Computed values

Task: estimate the HSE06+D3(BJ) result for In3GaTe2Se2 (R3m) (+0.75% shear strain between [1-100] and [11-20]).
Answer: computed band gap 0.52 eV

Task: estimate the WC result for technetium silver fluoride (TcAgF6) (R-3).
Answer: electronic DOS in a window of about ±0.2 eV centered on the Fermi energy 1.618 states/eV per atom and second-order elastic constant C12 28.76 GPa

Q: What does DFT-HSE06 give for Co10SiGe (C2/m)?
A: The net spin moment is 1.50 μB per atom.

Q: What does PET-MAD-S 1.6 (machine-learned potential) give for Pb6S2SeTe3 (C2/m)?
A: The incompressibility is 45 GPa.